Simulation summary

the gas-phase reaction B(OiPr)3 + NH3 → B(NH2)(OiPr)2 + iPrOH was studied in transition-state theory on CCSD(T)//PBE0-D3(BJ) (remark: not checked against measurements; the barrier from the reactants' complex may be much higher), where its log10 k_eff (s⁻¹) per molecule at 100 Pa co-reactant pressure and 200 °C equals -10.5, its log10 k_eff (s⁻¹) per molecule at 100 Pa co-reactant pressure and 300 °C equals -8.3 and its log10 k_eff (s⁻¹) per molecule at 100 Pa co-reactant pressure and 400 °C equals -6.7. the gas-phase reaction Nb(NtBu)(NEt2)3 + NH3 → Nb(NtBu)(NH2)(NEt2)2 + HNEt2 was studied in transition-state theory on ωB97M-V//PBE0-D3(BJ) (remark: not checked against measurements; the barrier from the reactants' complex may be much higher), where its log10 k_eff (s⁻¹) per molecule at 100 Pa co-reactant pressure and 200 °C equals -2.7, its log10 k_eff (s⁻¹) per molecule at 100 Pa co-reactant pressure and 300 °C equals -2.0 and its log10 k_eff (s⁻¹) per molecule at 100 Pa co-reactant pressure and 400 °C equals -1.4. Within transition-state theory on PBE0-D3(BJ), the gas-phase reaction GaEt3 + HF → GaEt2F + C2H6 (remark: not checked against measurements; the barrier from the reactants' complex may be much higher) is found to have a log10 k_eff (s⁻¹) per molecule at 100 Pa co-reactant pressure and 200 °C of 2.1, a log10 k_eff (s⁻¹) per molecule at 100 Pa co-reactant pressure and 300 °C of 2.3 and a log10 k_eff (s⁻¹) per molecule at 100 Pa co-reactant pressure and 400 °C of 2.4. Within transition-state theory on PBE0-D3(BJ), the gas-phase reaction Rh(allyl)(chd) + NH3 → Rh(NH2)(chd) + propene (chd: 1,3-cyclohexadiene) (remark: not checked against measurements; the saddle lies below the separated products; the barrier from the reactants' complex may be much higher) is found to have a log10 k_eff (s⁻¹) per molecule at 100 Pa co-reactant pressure and 200 °C of -5.2, a log10 k_eff (s⁻¹) per molecule at 100 Pa co-reactant pressure and 300 °C of -3.8 and a log10 k_eff (s⁻¹) per molecule at 100 Pa co-reactant pressure and 400 °C of -2.9. the gas-phase reaction Ge2H6 + NH3 → GeH2(GeH3)(NH2) + H2 was studied in transition-state theory on r²SCAN-D4//PBE0-D3(BJ) (remark: not checked against measurements; the barrier from the reactants' complex may be much higher), where its log10 k_eff (s⁻¹) per molecule at 100 Pa co-reactant pressure and 200 °C equals -17.7, its log10 k_eff (s⁻¹) per molecule at 100 Pa co-reactant pressure and 300 °C equals -14.0 and its log10 k_eff (s⁻¹) per molecule at 100 Pa co-reactant pressure and 400 °C equals -11.4. the gas-phase reaction AlMe2(OiPr) + NH3 → AlMe2(NH2) + iPrOH was studied in transition-state theory on PBE0-D3(BJ) (remark: not checked against measurements; the saddle lies below the separated products; the reactants first form a complex; the barrier from the reactants' complex may be much higher), where its log10 k_eff (s⁻¹) per molecule at 100 Pa co-reactant pressure and 200 °C equals 3.3, its log10 k_eff (s⁻¹) per molecule at 100 Pa co-reactant pressure and 300 °C equals 4.2 and its log10 k_eff (s⁻¹) per molecule at 100 Pa co-reactant pressure and 400 °C equals 4.4. Within transition-state theory on ωB97M-V//PBE0-D3(BJ), the gas-phase reaction B(NEt2)3 + HF → BF(NEt2)2 + HNEt2 (remark: not checked against measurements; the barrier from the reactants' complex may be much higher) is found to have a log10 k_eff (s⁻¹) per molecule at 100 Pa co-reactant pressure and 200 °C of -1.3, a log10 k_eff (s⁻¹) per molecule at 100 Pa co-reactant pressure and 300 °C of -0.5 and a log10 k_eff (s⁻¹) per molecule at 100 Pa co-reactant pressure and 400 °C of 0.0. Within transition-state theory on CCSD(T)//PBE0-D3(BJ), the gas-phase reaction MoCp(allyl)(CO)2 + H2 → MoCpH(CO)2 + propene (remark: not checked against measurements; oxidative addition wasn't searched) is found to have a log10 k_eff (s⁻¹) per molecule at 100 Pa co-reactant pressure and 200 °C of -20.7, a log10 k_eff (s⁻¹) per molecule at 100 Pa co-reactant pressure and 300 °C of -16.4 and a log10 k_eff (s⁻¹) per molecule at 100 Pa co-reactant pressure and 400 °C of -13.3. the gas-phase reaction SbEt3 + HF → SbEt2F + C2H6 was studied in transition-state theory on PBE0-D3(BJ) (remark: not checked against measurements; the barrier from the reactants' complex may be much higher), where its log10 k_eff (s⁻¹) per molecule at 100 Pa co-reactant pressure and 200 °C equals -10.4, its log10 k_eff (s⁻¹) per molecule at 100 Pa co-reactant pressure and 300 °C equals -8.1 and its log10 k_eff (s⁻¹) per molecule at 100 Pa co-reactant pressure and 400 °C equals -6.4. the gas-phase reaction Si5H12 + HF → Si(SiH3)3F + SiH4 was studied in transition-state theory on PBE0-D3(BJ) (remark: not checked against measurements; the barrier from the reactants' complex may be much higher), where its log10 k_eff (s⁻¹) per molecule at 100 Pa co-reactant pressure and 200 °C equals -14.0, its log10 k_eff (s⁻¹) per molecule at 100 Pa co-reactant pressure and 300 °C equals -10.8 and its log10 k_eff (s⁻¹) per molecule at 100 Pa co-reactant pressure and 400 °C equals -8.5. the gas-phase reaction HfCp2Cl2 + HF → HfCp2FCl + HCl was studied in transition-state theory on ωB97M(2)//PBE0-D3(BJ) (remark: not checked against measurements; the barrier from the reactants' complex may be much higher), where its log10 k_eff (s⁻¹) per molecule at 100 Pa co-reactant pressure and 200 °C equals -0.8, its log10 k_eff (s⁻¹) per molecule at 100 Pa co-reactant pressure and 300 °C equals -0.3 and its log10 k_eff (s⁻¹) per molecule at 100 Pa co-reactant pressure and 400 °C equals 0.1. the gas-phase reaction Si3H8 + HF → SiH2(SiH3)F + SiH4 was studied in transition-state theory on CCSD(T)//PBE0-D3(BJ) (remark: not checked against measurements; the barrier from the reactants' complex may be much higher), where its log10 k_eff (s⁻¹) per molecule at 100 Pa co-reactant pressure and 200 °C equals -14.8, its log10 k_eff (s⁻¹) per molecule at 100 Pa co-reactant pressure and 300 °C equals -11.7 and its log10 k_eff (s⁻¹) per molecule at 100 Pa co-reactant pressure and 400 °C equals -9.5.